Computed values

At the PET-OMAD-S (machine-learned potential) level, a (11-20) slab of Ge4 S3 Sn1 Te2 [R3m, No. 160] (6.0 Å thick film) shows a surface energy per unit area of 0.45 J/m².
According to r2SCAN+rVV10, a Co-for-Fe substitution (Co_Fe) in perovskite SrFeO3 (substitution level 1/8) (remark: doubtful: the run may have ended in a false, metastable or unconverged electronic or spin state) has a density of electronic states g(E) within roughly 0.4 eV on either side of the Fermi level of 0.206 states/eV per atom, a degree of spin polarisation around EF of -24.38 %, a net spin magnetization integrated over the cell of 27.8 μ_B and a highest spin magnetic moment among all atomic sites of 3.270 μ_B.
At the GGA-PBEsol level, a (100) slab of P1 Ru1 S1 [P2_1/c, No. 14] (10.7 Å thick film) shows a theoretical lowest direct bandgap of 0.522 eV.
At the GFN1-xTB (tight binding) level, B7N4P3 [Imm2] shows a theoretical largest Eg near the Fermi energy of 2.216 eV and a theoretical highest occupied to lowest unoccupied eigenvalue gap of 2.216 eV.
According to PET-OMat-S (machine-learned potential), a (110) slab of Al5 Ni2 Rh1 Ru2 [P4mm, No. 99] (8.4 Å thick film) has a surface energy per unit area of 1.83 J/m².
At the r²SCAN level, a neutral S vacancy (V_S) in S1 Zr2 [P6_3/mmc, No. 194] (S-rich case, periodic cell with 24 atoms) shows a formation energy E_f of 4.75 eV.
According to r²SCAN, Ag2 Co2 Cu1 [C2/m, No. 12] has a formation energy per atom of 0.30 eV atom⁻¹.
At the HSE level, a neutral Ge vacancy (site 3 of 3) in Ti5Pt3Ni2Ge5 [C2] (30-atom cell, from the pure elements) (remark: doubtful: it includes the strain energy of another functional's geometry) shows a formation energy E_f of 4.66 eV.